Computed values

| Formula | Symmetry | Method | Bulk modulus B0 [GPa] |
|---|---|---|---|
| CaGeSe2 | Fd-3m | LDA | 63 |